compound	system	theory	remark	result
amorphous InGaZnO4 cooled from the melt at 270 K/ps	O atom (bonded to 1 In, 1 Ga and 1 Zn; to 1 In, 1 Ga and 2 Zn without the defect; 1.70 Å from the defect) at interstitial H (charge +1; as a hydroxyl; nearest metals Zn at 2.3 Å, In at 2.6 Å, Ga at 2.6 Å, Zn at 2.7 Å and In at 3.0 Å)	LAK on r2SCAN geometries	such values missed their lab check; a learned potential made the glass	¹⁷O QCC (C_Q) 3.72 MHz
amorphous 1:2:1 indium-gallium-zinc oxide	O atom (bonded to 2 Ga and 1 Zn; 2.77 Å from the defect) at an O vacancy (charge 0; the missing O was bonded to 1 In, 2 Ga and 1 Zn; nearest metals Ga at 1.6 Å, In at 1.6 Å, Zn at 1.9 Å, Ga at 3.2 Å and Ga at 3.2 Å)	LAK on r2SCAN geometries	such values missed their lab check; a learned potential made the glass; includes a lasting rearrangement of the glass	¹⁷O QCC (C_Q) 4.69 MHz
amorphous 4:2:3 indium-gallium-zinc oxide	O atom (bonded to 1 In, 2 Ga and 1 Zn; to 1 In and 2 Ga without the defect; 3.50 Å from the defect) at interstitial H (charge +1; as a hydroxyl; nearest metals Zn at 2.5 Å, Zn at 2.5 Å, In at 2.5 Å, Ga at 2.8 Å and Ga at 2.8 Å)	r2SCAN meta-GGA	such values missed their lab check; a learned potential made the glass	¹⁷O QCC (C_Q) 3.33 MHz; EFG tensor asymmetry 0.35
amorphous 5:1:3 indium-gallium-zinc oxide	O atom (bonded to 1 In, 1 Ga and 1 Zn; 2.67 Å from the defect) at interstitial H (charge +1; as a hydroxyl; nearest metals Zn at 2.2 Å, Ga at 2.4 Å, In at 2.5 Å, In at 2.8 Å and In at 2.9 Å)	HSE06 on r2SCAN geometries	such values missed their lab check; a learned potential made the glass	¹⁷O QCC (C_Q) 5.21 MHz
amorphous In-Ga-Zn oxide (In:Ga:Zn = 2:1:3)	O atom (bonded to 1 Ga and 3 Zn; 2.91 Å from the defect) at an O vacancy holding one H (charge -1; as H on metal; the missing O was bonded to 1 In and 2 Zn; nearest metals Zn at 1.9 Å, Zn at 2.2 Å, In at 2.4 Å, In at 2.8 Å and Zn at 3.1 Å)	HSE06 on r2SCAN geometries	such values missed their lab check; a learned potential made the glass; it may ionize in a larger cell; metals trap two of the electrons, and in HSE06 such forms are almost never as stable as charge +1	¹⁷O QCC (C_Q) -3.44 MHz
amorphous 10:1:1 indium-gallium-zinc oxide	O atom (bonded to 4 In at 2.07 to 2.33 Å), defect-free, quenched sample 1	r2SCAN meta-GGA	such values missed their lab check; a learned potential made the glass	¹⁷O QCC (C_Q) -2.49 MHz; EFG tensor asymmetry 0.31
amorphous InZnO_x (In/Zn = 1/3)	O atom (bonded to 2 In and 2 Zn; 2.63 Å from the defect) at an O vacancy holding one H (charge +1; as H on metal; the missing O was bonded to 1 In and 3 Zn; nearest metals Zn at 1.9 Å, In at 2.1 Å, Zn at 2.3 Å, Zn at 2.8 Å and Zn at 3.2 Å)	HSE06 on r2SCAN geometries	such values missed their lab check; a learned potential made the glass	¹⁷O QCC (C_Q) -2.09 MHz
amorphous In-Ga-Zn oxide (In:Ga:Zn = 1:3:6)	O atom (bonded to 4 Zn; 3.08 Å from the defect) at an O vacancy holding one H (charge +1; as H on metal; the missing O was bonded to 1 Ga and 3 Zn; nearest metals Zn at 1.8 Å, Zn at 1.9 Å, Zn at 2.3 Å, Ga at 2.8 Å and Zn at 3.3 Å)	HSE06 on r2SCAN geometries	such values missed their lab check; a learned potential made the glass; the sign means little, as η is near 1	¹⁷O QCC (C_Q) -2.18 MHz
amorphous 5:1:6 indium-gallium-zinc oxide	O atom (bonded to 2 In, 1 Ga and 1 Zn; 3.56 Å from the defect) at interstitial H (charge +1; as a hydroxyl; nearest metals Zn at 2.6 Å, Ga at 2.7 Å, Zn at 2.8 Å, Zn at 2.8 Å and In at 2.9 Å)	r2SCAN meta-GGA	such values missed their lab check; a learned potential made the glass	¹⁷O QCC (C_Q) 1.54 MHz; EFG tensor asymmetry 0.77
amorphous In-Ga-Zn oxide (In:Ga:Zn = 1:1:2)	O atom (bonded to 2 In and 1 Ga; 4.00 Å from the defect) at an O vacancy holding one H (charge +1; as H on metal; the missing O was bonded to 1 In and 2 Zn; nearest metals Zn at 1.8 Å, In at 2.0 Å, Zn at 2.8 Å, Zn at 2.9 Å and Zn at 3.0 Å)	r2SCAN meta-GGA	such values missed their lab check; a learned potential made the glass	¹⁷O QCC (C_Q) 5.16 MHz; EFG tensor asymmetry 0.57
amorphous InGaO_x (In/Ga = 1/1)	O atom (bonded to 2 In and 2 Ga at 1.94 to 2.23 Å), defect-free, quenched sample 3	HSE06 on r2SCAN geometries	such values missed their lab check; a learned potential made the glass	¹⁷O QCC (C_Q) 2.40 MHz
amorphous 3:2:1 indium-gallium-zinc oxide	O atom (bonded to 2 In and 1 Zn at 2.06 to 2.09 Å), defect-free, quenched sample 1	HSE06 on r2SCAN geometries	such values missed their lab check; a learned potential made the glass	¹⁷O QCC (C_Q) 3.40 MHz